Calculated properties

We ran r2SCAN+rVV10, against HSE06's band edges on the point defect W(Sn) in tin oxide (Sn3O4) (space group P2_1/c) and found that its depth of the donor charge transition level from the CBM is 0.58 eV and its ionization energy of the deepest defect level, measured from the nearer band edge is 0.94 eV.
When the point defect Ni(i) in indium gallium oxide (InGa3O6) (space group P-1) is calculated with r2SCAN, against HSE06's band edges, the depth of the donor charge transition level from the CBM is 0.25 eV and the ionization energy of the deepest defect level, measured from the nearer band edge is 1.73 eV.
When the point defect Tl(Zn) in mercury zinc selenide (HgZn2Se3) (space group Cc) is calculated with a hydrogen-like model (on r2SCAN+rVV10's band mass) (remark: a hydrogen-like estimate), the depth of the donor charge transition level from the CBM is 0.01 eV and the ionization energy of the deepest defect level, measured from the nearer band edge is 0.01 eV.
When the point defect Bi(Zr) in ferroelectric orthorhombic ZrO2 is calculated with r2SCAN, against HSE06's band edges, the depth of the donor charge transition level from the CBM is 3.54 eV, the acceptor level position above Ev is 1.95 eV and the ionization energy of the deepest defect level, measured from the nearer band edge is 1.95 eV.
We ran r2SCAN+rVV10, against HSE06's band edges on the point defect Cd(i) in Cu2InGaTe2Se2 (space group C2) and found that its depth of the donor charge transition level from the CBM is 0.34 eV and its ionization energy of the deepest defect level, measured from the nearer band edge is 0.34 eV.
We ran a hydrogen-like model (on r2SCAN's band mass) on the point defect Li(i) in palladium germanide (PdGe64) (space group R-3m) (remark: a hydrogen-like estimate) and found that its depth of the donor charge transition level from the CBM is 0.00 eV and its ionization energy of the deepest defect level, measured from the nearer band edge is 0.00 eV.
When the point defect Na(i) in scandium gallium nitride (ScGa7N8) (space group Cm) is calculated with a hydrogen-like model (on r2SCAN's band mass) (remark: a hydrogen-like estimate), the depth of the donor charge transition level from the CBM is 0.03 eV and the ionization energy of the deepest defect level, measured from the nearer band edge is 0.03 eV.
When interstitial Ni in YScO3 (space group Ibca) is calculated with r2SCAN, against HSE06's band edges, the depth of the donor charge transition level from the CBM is 2.04 eV, the acceptor level position above Ev is 5.16 eV and the ionization energy of the deepest defect level, measured from the nearer band edge is 2.57 eV.
We ran r2SCAN, against HSE06's band edges on the point defect Co(i) in orthorhombic BiNbO4 and found that its depth of the donor charge transition level from the CBM is 0.63 eV, its acceptor level position above Ev is 3.71 eV and its ionization energy of the deepest defect level, measured from the nearer band edge is 1.95 eV.
We ran r2SCAN, against HSE06's band edges on the point defect K(Cd) in CdZnSi2P4 (space group I-4) and found that its depth of the donor charge transition level from the CBM is 1.21 eV, its acceptor level position above Ev is 0.92 eV and its ionization energy of the deepest defect level, measured from the nearer band edge is 0.92 eV.
When the point defect Na(i) in Zn4Te3Se (space group P-43m) is calculated with a hydrogen-like model (on r2SCAN+rVV10's band mass) (remark: a hydrogen-like estimate), the depth of the donor charge transition level from the CBM is 0.02 eV and the ionization energy of the deepest defect level, measured from the nearer band edge is 0.02 eV.
When Os on V's site in zircon-type ScVO4 (space group I41/amd) is calculated with r2SCAN, against HSE06's band edges, the depth of the donor charge transition level from the CBM is 0.90 eV, the acceptor level position above Ev is 3.40 eV, the ionization energy of the deepest defect level, measured from the nearer band edge is 1.86 eV, the peak emission energy Eem of the defect is 1.43 eV and the classical carrier capture barrier ΔEb is 0.59 eV.
When Co on Au's site in Sr2AuP (space group P21/m) is calculated with r2SCAN+rVV10, against HSE06's band edges, the depth of the donor charge transition level from the CBM is 0.24 eV and the ionization energy of the deepest defect level, measured from the nearer band edge is 0.59 eV.
We ran a hydrogen-like model (on r2SCAN+rVV10's band mass) on the point defect Na(i) in magnesium zinc tin arsenide (MgZnSn2As4) (space group I-4) (remark: a hydrogen-like estimate) and found that its depth of the donor charge transition level from the CBM is 0.01 eV and its ionization energy of the deepest defect level, measured from the nearer band edge is 0.01 eV.
We ran r2SCAN, against HSE06's band edges on N on O's site in α-Al2O3 (space group R-3c) and found that its depth of the donor charge transition level from the CBM is 6.69 eV, its ionization energy of the deepest defect level, measured from the nearer band edge is 3.16 eV, its acceptor level position above Ev is 3.16 eV, its classical carrier capture barrier ΔEb is 2.30 eV and its E_peak of the acceptor emission is 3.56 eV.
When the point defect H(i) in antifluorite Mg2C is calculated with r2SCAN, against HSE06's band edges, the depth of the donor charge transition level from the CBM is 0.04 eV, the ionization energy of the deepest defect level, measured from the nearer band edge is 0.04 eV, the acceptor level position above Ev is 1.36 eV and the defect formation energy of interstitial hydrogen in the +1 charge state for EF at the top of the valence band is -0.01 eV.